## GaAlNP (Cm)
r²SCAN+D3(BJ) results
computed band gap: 0.55 eV

## ordered GaP$_{0.5}$Sb$_{0.5}$ (P3m1, No. 156)
DFT-PBEsol results
formation energy: -0.17 eV per atom

## tetragonal KMnO₂ (I-42d)
PET-OMat-S (machine-learned potential) results
elastic constant C44: 23.72 GPa
Poisson's ratio (Hill average): 0.305
longitudinal speed of sound in a polycrystal: 4.749 km/s
transverse speed of sound in a polycrystal: 2.517 km/s
elastic Debye temperature: 333.0 K

## ScTaO4 (P-4m2)
DFT-PBEsol results
volume: 10.4 Å³ per atom

## Pb$_{2}$Si$_{3}$CGe$_{4}$ (R3m, No. 160), under 1.5 GPa
DFT-PBEsol results
volume: 21.8 Å³ per atom

## Fe$_{4}$Co$_{3}$Ni (P4/mmm, No. 123)
DFT-PBE results
lattice constant a: 5.667 Å
lattice constant c: 2.866 Å
density: 8.280 g/cm³
mean distance to the nearest neighbour: 2.458 Å

## ordered Ge$_{0.25}$Si$_{0.75}$O$_{2}$ (P2/m, No. 10)
optB88-vdW results
hole mass (harmonic mean over directions): 1.352 m_e

## Na$_{2}$KTlF$_{6}$ (Fm$\bar{3}$m, No. 225)
HSE06@PBE results
computed smallest direct gap: 5.608 eV

## ScVC$_{2}$ (R$\bar{3}$m, No. 166)
PET-MAD-S 1.6 (machine-learned potential) results
volume: 10.5 Å³ per atom

## KLiNb2O6 (R32), at 8 GPa
DFT (LDA) results
computed smallest direct gap: 1.981 eV

## Hf2ZrRuN4 (Pmmm), -1.6% biaxial strain in the (001) plane
DFT-PBE results
density of states within about 0.2 eV of the Fermi level: 0.354 states/eV per atom
energy relative to the unstrained cell: 9.386 meV/atom
mean in-plane stress, positive in tension: -8.226 GPa

## ZrVCN (P4/mmm, No. 123)
DFT-r2SCAN results
remark: doubtful
volume: 10.8 Å³ per atom

## Ba$_{3}$HfTi$_{2}$O$_{9}$ (Cmmm, No. 65)
revPBE results
remark: doubtful: it includes the strain energy of another functional's geometry
formation energy: -2.96 eV per atom

## ordered Ta$_{0.5}$Nb$_{0.5}$Al$_{3}$ (C2/m, No. 12)
DFT-PBEsol results
density of states within about 0.4 eV of the Fermi level: 0.166 states/eV per atom

## Hf2SnSiO8 (I-4m2), -4.5% biaxial strain in the (110) plane, other dimensions held
LAK results
remark: doubtful
hole mass (harmonic mean over directions): 1.504 m_e

## SnMgSTe (R3m, No. 160), -1.5% biaxial strain in (0001), no Poisson relaxation
r²SCAN+rVV10 results
energy relative to the unstrained cell: 4.269 meV/atom
mean in-plane stress, positive in tension: -1.832 GPa

## B$_{2}$PN (P$\bar{4}$m2, No. 115), (001) plane strained biaxially by -1.6%
DFT-r2SCAN results
remark: without LO-TO splitting
highest zone-center phonon frequency: 941 cm⁻¹

## Cs2ThF6 (P-62m)
DFT-r2SCAN results
formation energy: -3.87 eV per atom

## Hf$_{2}$Si$_{2}$SO$_{7}$ (Cm, No. 8)
SCAN results
volume: 12.1 Å³ per atom

## SnGe5Si2 (R3m), +1.5% biaxial strain in the (0001) plane
DFT-PBE results
lattice constant a: 4.154 Å
lattice constant c: 40.03 Å
density: 4.479 g/cm³
mean distance to the nearest neighbour: 2.494 Å
shortest distance from Sn to its first shell of neighbours: 2.604 Å
longest distance from Sn to its first shell of neighbours: 2.624 Å

## YSc$_{4}$GaN$_{6}$ (Cm, No. 8)
SevenNet-0+D3(BJ) (machine-learned potential) results
volume: 11.6 Å³ per atom

## Mn3Ni2Si (Fd-3m), +1.5% biaxial strain in the (001) plane, other dimensions held
DFT-PBEsol results
mean distance to the nearest neighbour: 2.390 Å
shortest distance from Si to its first shell of neighbours: 2.305 Å
longest distance from Si to its first shell of neighbours: 2.323 Å

## WCrB$_{8}$ (C2/m, No. 12)
MACE-MPA-0 (machine-learned potential) results
remark: without LO-TO splitting
highest zone-center phonon frequency: 856 cm⁻¹

## ordered ZnSe$_{0.5}$Te$_{0.5}$ (P3m1, No. 156)
Stillinger-Weber (force field) results
remark: without LO-TO splitting
highest zone-center phonon frequency: 314 cm⁻¹

## ordered Sn$_{0.4}$Si$_{0.6}$ (Cm, No. 8), (001) plane strained biaxially by -1%
DFT-PBEsol results
energy relative to the unstrained cell: 1.930 meV/atom
mean in-plane stress, positive in tension: -1.236 GPa

## Nb$_{2}$W$_{2}$Mo (C2/m, No. 12), -3% biaxial strain in (001), no Poisson relaxation
DFT (LDA) results
density of states within about 0.2 eV of the Fermi level: 0.493 states/eV per atom
energy relative to the unstrained cell: 59.30 meV/atom
mean in-plane stress, positive in tension: -20.66 GPa

## Mn$_{4}$Ni$_{3}$Pd (Im$\bar{3}$m, No. 229), (111) plane strained biaxially by +2%
DFT (LDA) results
density of states within about 0.4 eV of the Fermi level: 0.871 states/eV per atom
largest spin moment on one atom: 3.135 μB
energy relative to the unstrained cell: 10.68 meV/atom
mean in-plane stress, positive in tension: 7.506 GPa

## Al$_{4}$SbN$_{3}$ (Cm, No. 8)
WC results
density of states within about 0.2 eV of the Fermi level: 0.248 states/eV per atom

## spinel tin nitride, under 9 GPa
DFT-PBE results
mean electron effective mass: 0.11 electron masses

## L10 NiCu
PET-OMAD-S (machine-learned potential) results
volume: 10.8 Å³ per atom

## SrAl$_{2}$SnO$_{6}$ (I$\bar{4}$2m, No. 121)
DFT-PBEsol results
remark: doubtful
mean distance from the Sn site to its 4 nearest neighbours: 2.106 Å

## hcp Al (P63/mmc)
revPBE results
elastic constant C13: 49.85 GPa
elastic constant C33: 116.2 GPa
elastic constant C44: 13.76 GPa
Poisson's ratio (Hill average): 0.359
longitudinal speed of sound in a polycrystal: 6.348 km/s
transverse speed of sound in a polycrystal: 2.975 km/s
lab value: Al (Fm-3m): longitudinal speed of sound 6374 m/s (isotropic, derived from tabulated elastic moduli), transverse speed of sound 3.1 km/s (torsion wave in bar); Al (face-centered cubic, Fm-3m): Poisson's ratio 0.34